First-principles data

Formula	Theory	Remark	Result
amorphous Hf50Lu28La22 oxide	r2SCAN+rVV10	a learned potential made the glass; this method failed its lab check; its conductivities tend to be low	thermal conductivity at 600 K from Allen-Feldman theory 0.872 W/m-K
amorphous Si₂₁.₄B₇.₃Zr₅.₉O₆₅.₅	r2SCAN+rVV10	a learned potential made the glass; this method failed its lab check; its conductivities tend to be low	thermal conductivity at 100 K from Allen-Feldman theory 0.383 W/m-K; thermal conductivity at 150 K from Allen-Feldman theory 0.515 W/m-K; thermal conductivity at 200 K from Allen-Feldman theory 0.607 W/m-K; thermal conductivity at 250 K from Allen-Feldman theory 0.673 W/m-K; thermal conductivity at 400 K from Allen-Feldman theory 0.793 W/m-K; thermal conductivity at 500 K from Allen-Feldman theory 0.838 W/m-K
amorphous Sn₂₃.₂Zn₇.₄Al₆.₃O₆₃.₂	r2SCAN+rVV10	a learned potential made the glass; this method failed its lab check; its conductivities tend to be low	thermal conductivity at 600 K from Allen-Feldman theory 0.949 W/m-K
amorphous Si15Ge12Te38Se35	r2SCAN+rVV10	a learned potential made the glass; this method failed its lab check; its conductivities tend to be low	thermal conductivity at 600 K from Allen-Feldman theory 0.127 W/m-K